Simulation summary

According to MS2, Zr3ScN4 [Pm-3m] has a calculated bandgap energy of 0.00 eV. According to PBEsol, HfSnO4 [I41/amd] has a calculated bandgap energy of 2.49 eV. According to revTPSS, rocksalt CsF has a calculated bandgap energy of 5.70 eV. When it is measured, the band gap is 10.0 eV. According to GW (G₀W₀@PBE), zinc-blende BeSe [F-43m] (+2.4% uniaxial strain along [110], other dimensions held) has a calculated bandgap energy of 3.64 eV. In the lab, unstrained BeSe (F-43m) shows a band gap of 4.0 eV.